Calculated properties

Crystal & Case & Functional & Remark & H(298 K) − ΣH(free reactants, 298 K) [kJ/mol] \\
\hline
the reactant complex of the gas-phase oxidative addition RhCl(CO) + H2O → RhH(OH)Cl(CO) & triplet & ωB97M-V//ωB97X-D3(BJ) & not checked against measurements & -57.4 \\
product complex of the gas-phase protolysis MoCp(CO)2(NO) + HCl → MoCl(CO)2(NO) + CpH & singlet & PW6B95-D3(BJ)//ωB97X-D3(BJ) & not checked against measurements & 22.2 \\
the reactant complex of the gas-phase ligand exchange TiCl4 + SiH3N(CH3)2 → Ti(N(CH3)2)Cl3 + SiH3Cl & singlet & ωB97M-V//ωB97X-D3(BJ) & not checked against measurements & -47.0 \\
product complex of the gas-phase protolysis Cu(iPr-amd) + HCl → CuCl + HiPr-amd & singlet; HiPr-amd: N,N'-diisopropylacetamidine, iPr-amd: N,N'-diisopropylacetamidinate & ωB97M-V//ωB97X-D3(BJ) & not checked against measurements & -270.7 \\
reactant complex of the gas-phase protolysis MoH2Cp2 + HCOOH → MoH2(HCOO)Cp + CpH & singlet & PBE0-D3(BJ)//ωB97X-D3(BJ) & not checked against measurements & -40.8 \\
gas-phase SnCl2···Zn(C2H5)2 adduct formed prior to ligand exchange to Sn(C2H5)Cl and Zn(C2H5)Cl & singlet & PW6B95-D3(BJ)//ωB97X-D3(BJ) & not checked against measurements & -40.3 \\
reactant complex of the gas-phase reaction Si(CH3)3(NHSi(CH3)3) + Si(OH)3(Si(OH)3) → Si(CH3)3(Si(OH)3) + Si(CH3)3(NHSi(OH)3) & singlet; second reactant: a molecular model of an oxygen vacancy, which is an Si-Si bond; surface modeled: silica & PW6B95-D3(BJ)//ωB97X-D3(BJ) & not checked against measurements & -43.1 \\
product complex (PC) for the abstraction RuOF4(g) + CH3(g) → RuOF3(g) + CH3F(g) & doublet & ωB97M-V//ωB97X-D3(BJ) & not checked against measurements & -252.1 \\